Calculations on Ba₈SrAu₄ZrO₁₆ (space group No. 1) (element: Au) with r2SCAN, with a core hole yield a mean Au 4f7/2 binding energy with a core hole of 84.63 eV and a range of the Au 4f7/2 binding energies over the sites of 1.60 eV.